First-principles data

interstitial O at the asymmetric 53° grain boundary (12 -10 -2 3)/(-4 -6 10 13) in hcp Ru, site ranked 47 of 161 from the most stable by a learned potential, 0.77 solute atoms per nm² by r²SCAN -> minimum O-Ru internuclear distance 1.98 angstrom, Q_Bader of solute O -1.02 e, Voronoi polyhedron volume of the O impurity 10.2 Å^3